Relaxed structures from a DFT study of B on Si's site at the C core of the 30° Shockley partial in SiC (F-43m)

They can include metastable forms and reference structures, such as a clean host or a free molecule. Learned potentials proposed many of the starting structures, and made any amorphous part.

The defect in the dipole's cell (BC288Si287, charge -1), relaxed in r2SCAN:
576
Lattice="16.4965 -15.1155 0.7512 15.6266 15.1155 -0.6638 0 0 12.3218" pbc="T T T"
C 9.608 7.225 -0.272
Si 20.339 5.348 -0.167
C 20.322 7.226 -0.172
Si 11.403 7.848 -0.188
Si 22.092 7.865 -0.227
C 11.425 9.746 -0.168
C 16.851 2.197 -0.055
Si 13.261 2.819 -0.09
Si 18.614 2.83 -0.08
C 13.221 4.708 -0.142
C 18.571 4.714 -0.124
Si 14.999 5.335 -0.121
C 14.987 7.223 -0.132
Si 16.767 7.851 -0.128
C 16.774 9.737 -0.103
Si 13.221 10.369 -0.107
Si 18.554 10.365 -0.122
C 18.577 12.249 -0.07
Si 16.928 0.311 0.03
C 13.271 12.261 -0.036
Si 15.072 12.898 -0.017
Si 11.621 0.298 0.061
Si 9.974 -2.207 0.247
Si 20.631 -2.189 0.179
C 9.916 -0.323 0.207
C 22.52 -5.335 0.318
C 24.322 -2.761 0.334
Si 8.253 -4.804 0.369
Si 24.316 -4.684 0.388
C 8.274 -2.99 0.363
C 6.465 -5.389 0.453
Si 4.72 -2.228 0.55
Si 26.151 -2.175 0.653
C 4.761 -0.339 0.67
C 31.687 -0.321 0.845
Si 3.071 0.317 0.751
Si 29.933 0.318 0.897
C 3.241 2.209 0.915
C 26.305 -0.286 0.955
Si 5.068 2.814 0.978
Si 26.524 2.896 1.137
C 5.1 4.711 1.059
C 26.545 4.767 1.169
Si 6.912 5.306 1.192
Si 8.709 7.867 1.241
C 7.491 -0.438 1.267
C 8.79 2.029 1.319
C 24.752 2.348 1.257
C 10.517 4.681 1.327
Si 22.994 5.39 1.287
C 22.983 7.257 1.295
Si 10.529 2.763 1.383
Si 21.27 2.846 1.401
C 15.902 4.71 1.427
C 21.235 4.729 1.365
Si 12.303 5.32 1.381
Si 17.676 5.34 1.416
C 12.302 7.219 1.365
C 17.659 7.225 1.407
Si 14.09 7.847 1.405
Si 19.435 7.855 1.379
C 14.107 9.74 1.432
C 19.437 9.737 1.4
Si 15.895 10.369 1.448
C 23.088 -0.31 1.49
B 8.982 0.243 1.517
C 14.177 2.195 1.472
C 19.514 2.205 1.465
Si 15.945 2.824 1.473
C 15.937 12.259 1.51
Si 17.728 12.896 1.497
C 12.518 -0.324 1.618
C 17.842 -0.318 1.583
Si 14.265 0.309 1.582
Si 19.596 0.32 1.55
Si 24.728 0.528 1.592
C 14.403 -12.902 1.693
Si 16.189 -12.272 1.672
C 16.232 -10.381 1.731
Si 18.02 -9.756 1.743
Si 16.217 -4.718 1.738
C 16.171 -2.833 1.688
Si 12.599 -2.204 1.705
Si 17.938 -2.203 1.683
Si 12.69 -9.734 1.779
C 12.69 -7.854 1.797
C 18.032 -7.864 1.765
Si 14.464 -7.229 1.766
Si 19.821 -7.24 1.801
C 14.444 -5.346 1.752
C 19.811 -5.347 1.781
Si 10.884 -4.724 1.816
Si 21.598 -4.714 1.829
C 10.852 -2.851 1.78
C 21.556 -2.824 1.764
Si 7.389 -2.255 1.838
Si 23.334 -2.16 1.785
C 23.417 -7.891 1.92
Si 9.135 -7.242 1.897
C 9.124 -5.378 1.909
C 25.221 -5.332 1.964
Si 5.586 -4.748 2.008
C 5.608 -2.875 2.036
Si 27.027 -4.729 2.112
Si 5.863 0.278 2.11
C 27.067 -2.834 2.188
Si 28.886 -2.217 2.263
C 2.197 -0.325 2.278
Si 0.451 0.315 2.328
C 29.033 -0.322 2.416
Si 27.299 0.324 2.504
C 5.993 2.156 2.507
C 27.379 2.225 2.646
Si 25.66 5.388 2.732
Si 7.842 2.695 2.757
Si 23.89 2.949 2.825
C 7.819 4.644 2.761
C 23.876 4.8 2.815
Si 9.605 5.307 2.836
C 9.609 7.223 2.807
C 22.163 2.224 2.941
C 13.217 4.704 2.938
Si 20.341 5.351 2.913
C 14.987 7.222 2.948
C 20.324 7.231 2.908
Si 11.402 7.849 2.891
Si 22.095 7.872 2.851
C 11.421 9.749 2.913
Si 22.222 0.332 3.041
C 11.477 2.182 2.964
C 16.854 2.197 3.024
Si 13.252 2.812 2.989
Si 18.615 2.831 2.999
C 18.573 4.715 2.955
Si 14.997 5.333 2.959
Si 16.769 7.852 2.952
C 16.78 9.741 2.977
Si 13.217 10.37 2.975
Si 18.563 10.37 2.957
C 13.262 12.263 3.047
C 18.607 12.261 3.007
C 9.731 -0.318 3.117
C 15.186 -0.32 3.126
C 20.485 -0.31 3.118
Si 11.525 0.297 3.106
Si 16.938 0.311 3.109
Si 15.062 12.897 3.064
C 17.062 -12.904 3.202
Si 18.862 -12.277 3.213
C 13.508 -2.839 3.244
C 18.853 -2.832 3.249
Si 15.265 -2.204 3.215
Si 13.531 -12.264 3.253
C 13.567 -10.375 3.304
C 18.907 -10.384 3.284
Si 20.706 -9.767 3.339
Si 15.347 -9.748 3.281
C 15.354 -7.86 3.302
Si 11.801 -7.23 3.35
Si 17.135 -7.234 3.302
C 11.784 -5.355 3.34
C 17.119 -5.346 3.288
Si 13.548 -4.719 3.293
Si 18.9 -4.72 3.304
Si 9.931 -2.181 3.294
Si 20.627 -2.195 3.264
C 10.031 -7.865 3.41
C 20.722 -7.866 3.355
Si 22.519 -7.244 3.431
C 22.522 -5.332 3.398
C 24.332 -2.751 3.41
C 6.457 -5.372 3.534
Si 8.219 -4.724 3.451
Si 24.319 -4.68 3.467
C 8.179 -2.818 3.453
Si 4.779 -2.234 3.62
Si 26.181 -2.186 3.731
C 4.961 -0.343 3.711
Si 3.162 0.304 3.804
C 31.659 -0.322 3.93
C 26.421 -0.317 4.047
Si 29.911 0.318 3.988
Si 24.774 0.527 3.957
C 3.264 2.199 3.988
Si 5.083 2.806 4.045
C 5.107 4.707 4.131
Si 26.538 2.903 4.222
C 24.781 2.342 4.342
C 26.55 4.771 4.251
Si 6.914 5.303 4.26
Si 8.709 7.867 4.319
C 8.752 2.126 4.416
C 10.517 4.69 4.411
C 21.233 4.729 4.445
Si 22.992 5.393 4.373
C 12.303 7.221 4.444
C 22.982 7.258 4.375
C 14.178 2.194 4.549
C 19.51 2.205 4.545
Si 10.547 2.788 4.466
Si 21.266 2.847 4.484
C 15.902 4.709 4.506
Si 12.307 5.325 4.461
Si 17.675 5.338 4.496
C 17.657 7.222 4.488
Si 14.091 7.848 4.485
Si 19.432 7.85 4.46
C 14.108 9.74 4.511
C 19.429 9.728 4.483
Si 15.895 10.369 4.526
C 23.197 -0.273 4.596
Si 14.265 0.308 4.637
Si 19.585 0.32 4.64
Si 15.946 2.823 4.551
C 15.939 12.259 4.583
Si 17.729 12.897 4.567
C 12.514 -0.326 4.652
C 17.834 -0.318 4.667
C 14.396 -12.901 4.774
Si 16.183 -12.27 4.753
C 16.229 -10.38 4.812
Si 18.018 -9.752 4.824
C 18.032 -7.861 4.846
Si 14.464 -7.228 4.848
C 14.444 -5.345 4.836
Si 16.217 -4.718 4.82
C 10.848 -2.849 4.826
C 16.169 -2.833 4.771
C 21.573 -2.81 4.844
Si 12.598 -2.206 4.768
Si 17.936 -2.203 4.766
Si 8.927 0.253 4.766
Si 12.693 -9.731 4.862
C 12.691 -7.852 4.88
Si 19.822 -7.237 4.881
C 19.814 -5.342 4.862
Si 10.884 -4.726 4.878
Si 21.604 -4.707 4.91
Si 23.363 -2.142 4.873
C 23.418 -7.893 4.996
Si 9.135 -7.245 4.957
C 9.124 -5.381 4.954
C 25.22 -5.332 5.045
Si 5.575 -4.765 5.1
C 5.578 -2.901 5.149
Si 7.34 -2.294 5.098
Si 27.025 -4.729 5.197
C 27.062 -2.835 5.282
C 2.207 -0.322 5.32
Si 28.88 -2.21 5.351
Si 0.456 0.315 5.383
Si 5.725 0.289 5.366
C 29.008 -0.315 5.519
Si 27.252 0.337 5.605
C 5.958 2.177 5.606
C 7.341 -0.491 5.675
C 27.379 2.231 5.732
C 7.809 4.669 5.848
Si 25.656 5.391 5.812
Si 7.803 2.752 5.868
Si 23.895 2.907 5.894
C 23.88 4.779 5.89
Si 9.605 5.317 5.921
C 9.609 7.228 5.888
Si 22.092 7.862 5.933
C 11.497 2.186 6.044
C 22.16 2.226 6.016
C 13.222 4.71 6.018
C 18.571 4.713 6.037
Si 15.001 5.335 6.039
Si 20.339 5.347 5.994
C 14.987 7.223 6.029
C 20.321 7.225 5.989
Si 16.767 7.85 6.033
Si 11.405 7.851 5.971
C 11.425 9.747 5.993
Si 18.551 10.363 6.038
Si 22.256 0.343 6.104
C 16.85 2.197 6.105
Si 13.267 2.822 6.068
Si 18.613 2.83 6.081
C 16.773 9.736 6.058
Si 13.221 10.37 6.054
C 18.571 12.247 6.09
C 13.271 12.262 6.124
Si 15.071 12.898 6.143
C 15.166 -0.319 6.207
C 20.501 -0.304 6.182
Si 11.658 0.298 6.191
Si 16.927 0.31 6.19
C 17.065 -12.904 6.276
Si 13.529 -12.265 6.337
Si 18.865 -12.277 6.287
C 13.495 -2.833 6.324
C 18.855 -2.83 6.328
Si 15.258 -2.203 6.295
Si 20.631 -2.189 6.34
C 9.966 -0.362 6.257
C 13.567 -10.375 6.386
C 18.909 -10.385 6.359
Si 20.708 -9.77 6.415
Si 15.347 -9.748 6.363
C 15.355 -7.86 6.383
C 20.723 -7.87 6.434
Si 11.796 -7.225 6.43
Si 17.136 -7.234 6.383
C 11.773 -5.346 6.421
C 17.121 -5.346 6.368
Si 13.542 -4.715 6.374
Si 18.902 -4.718 6.384
Si 9.986 -2.246 6.382
C 10.022 -7.852 6.49
Si 22.519 -7.247 6.509
C 22.521 -5.335 6.478
Si 8.253 -4.812 6.526
Si 24.316 -4.684 6.548
C 8.272 -2.994 6.52
C 24.322 -2.761 6.495
C 6.463 -5.392 6.614
Si 4.71 -2.233 6.707
Si 26.151 -2.175 6.814
C 4.737 -0.337 6.821
Si 3.053 0.318 6.906
C 31.687 -0.321 7.005
C 26.305 -0.285 7.116
Si 29.933 0.318 7.058
C 3.239 2.211 7.076
Si 5.064 2.818 7.137
C 5.1 4.713 7.22
Si 26.524 2.896 7.298
C 26.545 4.767 7.33
C 7.369 -0.501 7.415
C 24.752 2.348 7.418
Si 6.908 5.314 7.351
Si 22.994 5.39 7.448
Si 8.71 7.869 7.402
C 8.785 2.146 7.479
Si 10.564 2.806 7.545
C 10.525 4.701 7.489
C 21.235 4.728 7.526
Si 12.312 5.331 7.542
C 12.305 7.225 7.526
C 22.983 7.256 7.456
Si 19.433 7.851 7.54
C 14.178 2.195 7.633
C 19.514 2.204 7.626
Si 15.947 2.824 7.634
Si 21.269 2.846 7.562
C 15.902 4.71 7.587
Si 17.676 5.339 7.577
C 17.658 7.223 7.568
Si 14.092 7.85 7.566
C 14.107 9.742 7.593
C 19.431 9.731 7.56
Si 15.894 10.369 7.609
C 17.839 -0.318 7.744
C 23.088 -0.31 7.651
Si 9.002 0.269 7.725
Si 14.27 0.309 7.742
Si 19.595 0.319 7.711
C 15.936 12.26 7.671
Si 17.725 12.895 7.658
Si 16.188 -12.272 7.833
C 16.169 -2.832 7.849
Si 17.937 -2.203 7.844
C 12.517 -0.323 7.777
Si 24.728 0.528 7.753
C 14.403 -12.902 7.854
C 16.232 -10.381 7.892
Si 18.02 -9.755 7.904
Si 12.69 -9.733 7.941
C 18.032 -7.864 7.926
Si 14.463 -7.228 7.927
C 14.443 -5.345 7.914
C 19.811 -5.347 7.942
Si 16.216 -4.717 7.899
C 10.85 -2.849 7.94
C 21.557 -2.824 7.925
Si 12.602 -2.206 7.866
Si 23.334 -2.16 7.946
C 12.689 -7.853 7.959
Si 19.821 -7.24 7.962
Si 10.884 -4.727 7.977
Si 21.599 -4.715 7.99
Si 7.362 -2.301 8.001
C 23.417 -7.888 8.08
Si 9.135 -7.243 8.058
C 9.123 -5.378 8.07
C 25.221 -5.331 8.125
Si 5.578 -4.761 8.169
C 5.591 -2.892 8.197
Si 27.027 -4.728 8.273
C 27.068 -2.834 8.349
Si 5.803 0.273 8.277
Si 28.887 -2.216 8.424
C 2.193 -0.326 8.44
Si 0.448 0.315 8.489
C 29.033 -0.321 8.577
Si 27.3 0.324 8.665
C 5.991 2.153 8.668
C 27.379 2.226 8.807
Si 7.823 2.738 8.949
C 7.815 4.662 8.928
Si 25.66 5.389 8.893
Si 23.89 2.949 8.986
C 23.876 4.801 8.976
Si 9.607 5.316 9.004
C 9.609 7.227 8.969
Si 22.095 7.87 9.013
C 11.481 2.185 9.128
C 22.163 2.225 9.102
C 13.219 4.707 9.1
C 18.573 4.715 9.117
Si 15 5.334 9.12
Si 20.341 5.35 9.074
C 14.988 7.223 9.109
C 20.324 7.23 9.069
Si 11.404 7.852 9.053
Si 16.769 7.851 9.114
C 16.779 9.74 9.138
C 11.422 9.751 9.074
Si 13.218 10.371 9.136
Si 18.561 10.368 9.119
Si 22.222 0.332 9.202
C 16.853 2.197 9.185
Si 13.261 2.817 9.153
Si 18.615 2.831 9.161
C 13.262 12.264 9.208
C 18.604 12.259 9.169
Si 15.062 12.898 9.226
C 15.182 -0.319 9.291
C 20.484 -0.31 9.279
Si 11.575 0.301 9.297
Si 16.936 0.311 9.271
C 17.061 -12.904 9.363
Si 13.531 -12.264 9.414
Si 18.86 -12.276 9.375
C 18.907 -10.384 9.445
Si 15.348 -9.748 9.442
C 17.119 -5.346 9.449
C 13.505 -2.837 9.407
C 18.852 -2.832 9.41
Si 15.264 -2.204 9.378
Si 20.627 -2.195 9.425
C 9.787 -0.338 9.383
C 13.567 -10.374 9.465
Si 20.706 -9.766 9.502
C 15.354 -7.86 9.463
C 20.722 -7.867 9.517
Si 11.8 -7.228 9.512
Si 17.136 -7.234 9.463
C 11.781 -5.351 9.505
Si 13.547 -4.718 9.456
Si 18.9 -4.72 9.465
Si 9.941 -2.21 9.479
C 10.031 -7.864 9.571
Si 22.519 -7.244 9.594
C 22.523 -5.332 9.56
Si 8.218 -4.728 9.615
Si 24.319 -4.68 9.628
C 8.178 -2.815 9.613
C 24.332 -2.75 9.571
C 6.456 -5.373 9.695
Si 4.774 -2.241 9.786
Si 26.181 -2.186 9.892
C 4.953 -0.35 9.879
Si 3.157 0.302 9.971
C 31.66 -0.322 10.094
Si 29.912 0.318 10.15
Si 24.774 0.527 10.118
C 3.263 2.198 10.149
C 26.421 -0.317 10.208
Si 5.08 2.804 10.214
C 5.106 4.706 10.294
Si 26.538 2.903 10.383
C 26.55 4.772 10.412
Si 6.912 5.306 10.434
C 24.781 2.342 10.503
Si 22.992 5.394 10.535
C 22.982 7.259 10.537
Si 8.709 7.868 10.483
C 8.751 2.127 10.577
Si 10.548 2.79 10.637
Si 21.266 2.847 10.645
C 10.518 4.692 10.572
C 21.233 4.73 10.606
Si 12.308 5.326 10.624
C 12.303 7.221 10.606
C 17.658 7.222 10.649
Si 14.092 7.848 10.646
Si 19.432 7.851 10.621
C 19.43 9.729 10.644
C 14.179 2.195 10.712
C 19.51 2.205 10.706
Si 15.947 2.823 10.713
C 15.902 4.71 10.668
Si 17.675 5.338 10.657
C 14.108 9.74 10.672
Si 15.896 10.369 10.688
C 15.94 12.26 10.745
Si 17.731 12.896 10.731
C 12.512 -0.325 10.838
C 17.833 -0.318 10.829
C 23.197 -0.273 10.757
Si 14.266 0.308 10.811
Si 19.585 0.32 10.801
C 14.396 -12.901 10.935
Si 16.183 -12.271 10.915
C 16.169 -2.833 10.932
Si 12.598 -2.206 10.938
Si 17.936 -2.203 10.927
C 16.23 -10.38 10.973
Si 18.018 -9.752 10.985
Si 12.693 -9.731 11.022
C 12.691 -7.852 11.041
C 18.032 -7.861 11.007
Si 14.464 -7.228 11.009
Si 19.822 -7.237 11.043
C 14.444 -5.345 10.996
C 19.815 -5.342 11.023
Si 10.883 -4.722 11.05
Si 16.217 -4.718 10.981
C 10.846 -2.842 11.006
C 21.573 -2.81 11.005
Si 23.363 -2.141 11.034
Si 8.934 0.264 11.024
Si 9.135 -7.243 11.12
C 9.124 -5.379 11.117
Si 21.605 -4.707 11.071
C 23.418 -7.892 11.161
C 25.22 -5.332 11.206
Si 5.577 -4.763 11.263
C 5.581 -2.899 11.311
Si 7.343 -2.282 11.27
Si 27.025 -4.729 11.359
C 27.062 -2.835 11.443
Si 28.88 -2.21 11.513
C 2.213 -0.323 11.488
Si 0.46 0.315 11.547
Si 5.74 0.288 11.536
C 29.008 -0.315 11.68
Si 27.252 0.336 11.766
C 5.958 2.174 11.766
C 7.355 -0.483 11.855
C 27.379 2.23 11.893
C 7.811 4.657 12.015
Si 25.656 5.391 11.973
Si 7.817 2.722 12.062
Si 23.895 2.908 12.055
C 23.88 4.779 12.051
Si 9.603 5.31 12.088
C 11.496 2.184 12.205
C 22.16 2.226 12.177
C 20.501 -0.304 12.343
Si 22.256 0.343 12.264
C 17.066 -12.904 12.437
C 15.169 -0.319 12.372
Si 13.529 -12.265 12.498
Si 18.866 -12.279 12.45
C 13.568 -10.375 12.546
C 18.908 -10.385 12.52
Si 15.347 -9.748 12.524
C 15.355 -7.86 12.544
Si 17.136 -7.234 12.544
C 17.121 -5.346 12.529
Si 13.543 -4.716 12.536
Si 18.902 -4.718 12.545
C 13.497 -2.834 12.487
C 18.856 -2.83 12.488
Si 15.258 -2.203 12.458
Si 20.708 -9.771 12.578
C 20.723 -7.87 12.596
Si 11.796 -7.225 12.592
C 11.774 -5.348 12.584
C 10.022 -7.851 12.652
Si 22.519 -7.247 12.673
